Simulation summary

Formula; Space group; Case; Theory; Remark; Formation energy [eV]
cubic ScHf3N4; No. 221; point defect V_Hf (q = 0), 32-site supercell, all Δμ = 0 relative to the elemental phases; DFT-LDA; doubtful: it includes the strain energy of another functional's geometry; 4.0
rhombohedral ordered Sc0.5Ga0.5N; No. 166; point defect Ga_Sc (q = 0), 28-site supercell, all Δμ = 0 relative to the elemental phases; DFT (PBEsol); -; 3.7
rhombohedral Hg2Zn5S6Te; No. 160; point defect V_Hg (q = 0) (site 1 of 2), 42-site supercell, all Δμ = 0 relative to the elemental phases; HSE06 hybrid DFT; doubtful: it includes the strain energy of another functional's geometry; 2.6
orthorhombic In4NPAs2; No. 25; point defect P_In (q = 0) (next to 2 N), 32-site supercell, all Δμ = 0 relative to the elemental phases; MS-PBEl; doubtful: it includes the strain energy of another functional's geometry; 1.0
Ge7Si5; Pm; neutral Si-on-Ge antisite (site 7 of 7), 24-atom cell, Si-rich; HSE06 hybrid DFT; doubtful: it includes the strain energy of another functional's geometry; 0.0
tetragonal Zr3GeO8; No. 121; point defect Li_i (q = 0), 24-site supercell, all Δμ = 0 relative to the elemental phases; r²SCAN-L; doubtful: it includes the strain energy of another functional's geometry; 1.6
NaCrSe2; P-3m1; neutral Se interstitial, 36-atom cell, from the pure elements; r2SCAN meta-GGA; -; 2.1
monoclinic Sc5Ga2N7; No. 12; point defect V_Ga (q = 0), 42-site supercell, all Δμ = 0 relative to the elemental phases; DFT (PBEsol); -; 5.1
PtGaGe; F-43m; neutral Ga vacancy, 24-atom cell, from the pure elements; SCAN+rVV10; doubtful: it includes the strain energy of another functional's geometry; 2.0
tetragonal Sc2AgAl2; No. 127; point defect V_Ag (q = 0), 30-site supercell, all Δμ = 0 relative to the elemental phases; DFT-LDA; doubtful: it includes the strain energy of another functional's geometry; 2.1
orthorhombic Pt3Cu5; No. 65; point defect V_Pt (q = 0) (next to 10 Cu and 2 Pt), Pt-rich environment, 32 atoms per supercell; HSE06 hybrid DFT; doubtful: it includes the strain energy of another functional's geometry; 1.5
Ti2Pt2GeSi; R3m; neutral Pt-on-Si antisite (site 1 of 2), 48-atom cell, from the pure elements; HSE06 hybrid DFT; doubtful: it includes the strain energy of another functional's geometry; 2.9
orthorhombic Ir3B2; No. 43; point defect He_i (q = 0), Ir-rich environment, 30 atoms per supercell; DFT (PBEsol); -; 3.8
Ti5Co3; P63/mcm; neutral Ti interstitial, 32-atom cell, Co-rich; MACE-MPA-0 (machine-learned potential); -; 2.4
PdNi2Sn4; R-3m; neutral Sn interstitial, 28-atom cell, from the pure elements; r2SCAN meta-GGA; doubtful; 1.5
monoclinic In3Al2NP4; No. 8; point defect Al_i (q = 0), 30-site supercell, all Δμ = 0 relative to the elemental phases; r2SCAN meta-GGA; -; 0.9
Y8P4Se3; C2/m; neutral P vacancy (site 3 of 3), 30-atom cell, from the pure elements; DFT-LDA; doubtful: it includes the strain energy of another functional's geometry; 4.0
trigonal Ca2MgCu2; No. 164; point defect V_Cu (q = 0), 30-site supercell, all Δμ = 0 relative to the elemental phases; DFT-LDA; doubtful: it includes the strain energy of another functional's geometry; 0.1
Mg3Y3PtCuAl; P3; neutral Pt-on-Mg antisite, 27-atom cell, from the pure elements; r2SCAN meta-GGA; -; -1.3
monoclinic In2STe2; No. 8; point defect V_In (q = 0), 35-site supercell, all Δμ = 0 relative to the elemental phases; r2SCAN meta-GGA; doubtful: the cell, or its vacuum, may be too small for this result; 3.3
tetragonal KLaFe2O6; No. 123; point defect V_O (q = 0) (site 2 of 3), 40-site supercell, all Δμ = 0 relative to the elemental phases; MS1; doubtful: it includes the strain energy of another functional's geometry; 1.6
tetragonal HfCrAl6; No. 123; point defect Cr_Hf (q = 0), 32-site supercell, all Δμ = 0 relative to the elemental phases; DFT-LDA; doubtful: it includes the strain energy of another functional's geometry; 1.8
orthorhombic CaAg4P2; No. 65; point defect Ca_i (q = 0), 35-site supercell, all Δμ = 0 relative to the elemental phases; DFT (PBEsol); -; 2.5
orthorhombic IrGeP; No. 31; point defect V_Ge (q = 0), 24-site supercell, all Δμ = 0 relative to the elemental phases; DFT (PBEsol); -; 2.9